{"compound": "clean Si(001)-(2×1) surface, ε_xx = ε_yy = +3.0%", "system": "reaction SiH2Cl2(g) → SiHCl2* + H* (dissociative adsorption) at the two atoms of one dimer (bare Si and bare Si), 2.51 nm² cell", "method": "transition-state theory on rev-vdW-DF2//r2SCAN+rVV10", "remark": "r2SCAN+rVV10 missed its lab check on barriers", "lg(r/s⁻¹) per free surface site, gas → TS, 1 Torr, 400 °C": 2.3, "lg(r/s⁻¹) per free surface site, gas → TS, 1 Torr, 600 °C": 2.1, "lg(r/s⁻¹) per free surface site, gas → TS, 1 Torr, 800 °C": 2.0, "lg(r/s⁻¹) per free surface site, gas → TS, 1 Torr, 1000 °C": 2.0, "log10 k (s⁻¹) for barrier crossing from the adsorbed state, 400 °C": 10.0, "log10 k (s⁻¹) for barrier crossing from the adsorbed state, 600 °C": 10.3}
{"compound": "Ge(111), with one H on each top Ge atom", "system": "reaction Ge-H* + HfCl4 → Ge-HfCl3* + HCl (ligand exchange on a hydrogen-ended surface), 1.25 nm² cell", "method": "transition-state theory on RPBE//r2SCAN+rVV10", "remark": "not checked against measurements", "lg(r/s⁻¹) per free surface site, gas → TS, 1 Torr, 100 °C": -29.4, "lg(r/s⁻¹) per free surface site, gas → TS, 1 Torr, 200 °C": -22.9, "lg(r/s⁻¹) per free surface site, gas → TS, 1 Torr, 300 °C": -18.6, "lg(r/s⁻¹) per free surface site, gas → TS, 1 Torr, 400 °C": -15.6}
{"compound": "H-terminated Si0.5Ge0.5(100)-(2×1) with one H per dimer atom", "system": "etch step (*Si)2SiF2 + HF(g) → (*Si)SiF3 + *SiH (HF breaking the Si-Si back bond; once the site has reacted with 1 HF), at the Si that starts bonded to F at 1.60, F at 1.61, Si at 2.34 and Si at 2.35 Å, whose 2.35 Å bond breaks, 1.22 nm² cell", "method": "transition-state theory on r2SCAN+rVV10", "remark": "this method missed its lab check on barriers; a lower path may exist; one random arrangement of the alloy", "common logarithm of the rate in s⁻¹ per empty site for crossing the barrier from the gas at 1 Torr and 25 °C": -15.9, "common logarithm of the rate in s⁻¹ per empty site for crossing the barrier from the gas at 1 Torr and 250 °C": -7.8, "common logarithm of the rate in s⁻¹ per empty site for crossing the barrier from the gas at 1 Torr and 600 °C": -3.4, "log₁₀ of the surface reaction rate constant k (s⁻¹) from the adsorbed state at 25 °C": -11.4, "log₁₀ of the surface reaction rate constant k (s⁻¹) from the adsorbed state at 250 °C": -1.4, "log₁₀ of the surface reaction rate constant k (s⁻¹) from the adsorbed state at 600 °C": 4.0}
{"compound": "(101) surface of α-cristobalite SiO2 with 4.9 F/nm²", "system": "ligand transfer F* + SiHCl(CH3)2 → Cl* + SiHF(CH3)2, which hands Cl to a top Si atom (originally bonded to 3 O and 1 F), 1.63 nm² cell", "method": "transition-state theory on RPBE//r2SCAN+rVV10", "remark": "r2SCAN+rVV10 missed its lab check on barriers", "log10 of the pseudo-first-order rate constant in s⁻¹ per free site, from the gas at 1 Torr and 150 °C": -25.7, "log10 of the pseudo-first-order rate constant in s⁻¹ per free site, from the gas at 1 Torr and 250 °C": -20.7, "log10 of the pseudo-first-order rate constant in s⁻¹ per free site, from the gas at 1 Torr and 350 °C": -17.2}
{"compound": "adsorbate-free amorphous HfO2", "system": "etch step SOCl2(g) → Cl (on 1 Hf) + SOCl (on 1 Hf and 1 O) (SOCl2 breaking its S-Cl bond), 1.19 nm² cell", "method": "transition-state theory on RPBE//r2SCAN+rVV10", "remark": "not checked against measurements; one patch of a glass that a learned potential made", "log10 of the pseudo-first-order rate constant in s⁻¹ per free site, from the gas at 1 Torr and 600 °C": -1.3, "log10 k (k in s⁻¹) at 25 °C, starting from the adsorbed state": 3.8, "log10 k (k in s⁻¹) at 250 °C, starting from the adsorbed state": 7.3, "log10 k (k in s⁻¹) at 600 °C, starting from the adsorbed state": 9.2}
{"compound": "H-terminated Si(001)-(2×1) apart from the reaction site, with one Ga atom in the nearest equivalent top-layer site not bonded to the reaction site", "system": "reaction SiHCl3(g) → SiHCl2* + Cl* (dissociative adsorption) at the two atoms of one dimer (bare Si and bare Si), no H on Ga, 2.36 nm² cell", "method": "transition-state theory on HSE06-D3(BJ)//r2SCAN+rVV10", "remark": "r2SCAN+rVV10 missed its lab check on barriers", "lg(r/s⁻¹) per free surface site, gas → TS, 1 Torr, 400 °C": 3.8, "lg(r/s⁻¹) per free surface site, gas → TS, 1 Torr, 600 °C": 3.3, "lg(r/s⁻¹) per free surface site, gas → TS, 1 Torr, 800 °C": 3.0, "lg(r/s⁻¹) per free surface site, gas → TS, 1 Torr, 1000 °C": 2.8, "log10 k (s⁻¹) for barrier crossing from the adsorbed state, 400 °C": 10.4, "log10 k (s⁻¹) for barrier crossing from the adsorbed state, 600 °C": 10.7}
{"compound": "(0001)-oriented β-Si3N4 covered by NH2 and NH species at respective areal densities of 6.0 and 6.0 per nm²", "system": "etch step (*N)2SiF2 + COF2(g) → (*N)SiF3 + *N(COF) (COF2 breaking the Si-N back bond; once the site has reacted with 1 HF; the site also has a dative bond to *NH2), 1.50 nm² cell", "method": "transition-state theory on r2SCAN+rVV10", "remark": "this method missed its lab check on barriers", "common logarithm of the rate in s⁻¹ per empty site for crossing the barrier from the gas at 1 Torr and 25 °C": -11.5, "common logarithm of the rate in s⁻¹ per empty site for crossing the barrier from the gas at 1 Torr and 250 °C": -6.6, "common logarithm of the rate in s⁻¹ per empty site for crossing the barrier from the gas at 1 Torr and 600 °C": -3.8, "log₁₀ of the surface reaction rate constant k (s⁻¹) from the adsorbed state at 25 °C": -7.7, "log₁₀ of the surface reaction rate constant k (s⁻¹) from the adsorbed state at 250 °C": 0.2, "log₁₀ of the surface reaction rate constant k (s⁻¹) from the adsorbed state at 600 °C": 4.5}
{"compound": "LaF3(0001)", "system": "ligand transfer F* + Hacac → acac* + HF, which hands acac to a top La atom (originally bonded to 9 F), 1.33 nm² cell", "method": "transition-state theory on HSE06-D3(BJ)//r2SCAN+rVV10", "remark": "r2SCAN+rVV10 missed its lab check on barriers; a higher saddle may lie on the way; a lower path may exist; other bonds change too; the products lie above the transition state", "log10 of the pseudo-first-order rate constant in s⁻¹ per free site, from the gas at 1 Torr and 250 °C": 3.1, "log10 of the pseudo-first-order rate constant in s⁻¹ per free site, from the gas at 1 Torr and 350 °C": 2.7, "log10 k (k in s⁻¹) at 150 °C, starting from the adsorbed state": 3.0, "log10 k (k in s⁻¹) at 250 °C, starting from the adsorbed state": 5.1, "log10 k (k in s⁻¹) at 350 °C, starting from the adsorbed state": 6.5}
{"compound": "H-covered 4H-SiC(0001) surface with steps one bilayer high", "system": "reaction SiHCl(g) + H* → SiH2Cl* (insertion in a surface bond) at a surface C atom at a step's edge, 2.62 nm² cell", "method": "transition-state theory on rev-vdW-DF2//r2SCAN+rVV10", "remark": "not checked against measurements", "lg(r/s⁻¹) per free surface site, gas → TS, 1 Torr, 1100 °C": -1.2, "lg(r/s⁻¹) per free surface site, gas → TS, 1 Torr, 1350 °C": -0.5, "lg(r/s⁻¹) per free surface site, gas → TS, 1 Torr, 1600 °C": -0.1, "log10 k (s⁻¹) for barrier crossing from the adsorbed state, 1100 °C": 7.5, "log10 k (s⁻¹) for barrier crossing from the adsorbed state, 1350 °C": 8.4, "log10 k (s⁻¹) for barrier crossing from the adsorbed state, 1600 °C": 9.0}